Calculated properties

With r²SCAN, we obtain for Mg2PtAg (P4/mmm) an avg. Fermi velocity v_F of 9.209 10⁵ m/s, a direction-averaged Drude plasma frequency of 7.124 eV, a Drude plasma frequency for light polarized in the basal plane of 7.545 eV, a bare c-axis plasma frequency ω_p,c of 6.198 eV, a bulk resistivity × MFP, directional mean of 9.559 10⁻¹⁶ Ω m² and an in-plane ρ_0 × λ (⊥ c) of 9.790 10⁻¹⁶ Ω m². Calculations on AgSn (P2/m) with PBEsol yield a mass per unit volume of 8.987 g cm⁻³, a mean NN distance of 2.989 Å, a lattice parameter a of 5.152 Å, a unit cell dimension b of 3.217 Å, a lattice constant c of 7.943 Å and a β angle of the conventional unit cell of 107.4 °. Calculations on strontium aluminum niobate (Fm-3m) ((110)-plane biaxial strain: +1%) with r²SCAN (remark: without LO-TO splitting) yield a highest phonon wavenumber at q = 0 (without LO–TO splitting) of 833 1/cm. With PBEsol, we obtain for Ba3B2Ti3O12 (P-62m) ((0001)-plane biaxial strain: +0.8%) an elastic strain energy of 1.372 meV per atom and a mean biaxial stress (tension positive) of 2.143 GPa. With HSE06+BSE, we obtain for beta-krypton(II) fluoride (P42/mnm) a ground-state direct-exciton binding energy of 4.346 eV and an E_X (lowest bright state) of 4.267 eV. Calculations on AuCu2Al (Pmmm) with PBEsol yield a D(E) averaged from about 0.2 eV below to about 0.2 eV above E_F of 0.315 states/eV per atom, an avg. Fermi velocity v_F of 9.320 10⁵ m/s, a G_VRH of 28.50 GPa, a Young's modulus (Voigt–Reuss–Hill average) of 80.43 GPa, a direction-averaged Drude plasma frequency of 7.895 eV and a bulk resistivity × MFP, directional mean of 8.307 10⁻¹⁶ Ω m². Calculations on Cu2ZnSiSSe3 (Cm) with HSE06 yield a lattice parameter a of 7.699 Å, a unit cell dimension b of 7.766 Å, a lattice constant c of 6.710 Å, a mass per unit volume of 4.923 g cm⁻³, a mean NN distance of 2.274 Å and a β angle of the conventional unit cell of 124.6 °. With PBEsol, we obtain for ZrZn2Si (P4/mmm) a V/N of 15.4 Å³ per atom. With PBEsol, we obtain for HfZrCu (I4mm) a bulk modulus B of 125 GPa. With r²SCAN, we obtain for SrMg2P2 (P-3m1) a calculated lowest direct band-gap energy E_dir of 2.620 eV. With PBEsol, we obtain for Pb3SSe2 (C2/m) an E_form of -0.54 eV/atom. Calculations on ordered Cs0.5Rb0.5SrBi (P4mm) with r²SCAN yield a hole effective mass (harmonic mean over directions) of 0.840 m_0.